DFT results

DFT (PBE) predicts that CdNiO2 in P3m1 has a formation energy per atom of -0.70 eV atom⁻¹.